Calculated properties

Q: What does r2SCAN give for Be(OH)2 [P212121]?
A: The density is 1.97 g/cm³, the energy above competing phases is -8 meV/atom and the cohesive energy is 4.66 eV/atom.
In the lab, it shows a density of 2.01 g/cm³ and a cohesive energy of 517.98 kcal/mol (single crystal, atomization enthalpy at 298.15 K).

Q: What does r2SCAN give for the potassium lithium manganese hydride K2LiMnH6 [P-3m1, #164]?
A: The mean energy to give off all its H2 is 0.97 eV per molecule and the mass that it can give off as H2 is 4.14 %.

Task: estimate the HSE06 result for ordered ZnSe0.75S0.25 [P-43m, #215].
Answer: theoretical band gap 2.51 eV

Q: What does r2SCAN give for Gd5Y3O12 [I212121] (remark: the magnetic order is undecided)?
A: The largest atomic moment is 6.85 μB, the magnetisation is 0.26 T and the lead of parallel spins over the best other order is -4 meV per magnetic atom.